{"formula": "MgIr3", "sg": "Cmmm", "xc": "HSE12", "remark": "without LO-TO splitting", "highest-frequency Γ mode without LO–TO splitting [cm-1]": 327}
{"formula": "Zr2N2Se", "sg": "P63/mmc", "case": "at 12 GPa", "xc": "r²SCAN", "remark": "without LO-TO splitting", "highest-frequency Γ mode without LO–TO splitting [cm-1]": 672}
{"formula": "Pd3Rh2", "sg": "I4/mmm", "xc": "PET-OMat-S (machine-learned potential)", "remark": "without LO-TO splitting", "highest-frequency Γ mode without LO–TO splitting [cm-1]": 214}
{"formula": "Sc3SeS", "sg": "P2/m", "xc": "SevenNet-0 (machine-learned potential)", "remark": "without LO-TO splitting", "highest-frequency Γ mode without LO–TO splitting [cm-1]": 251}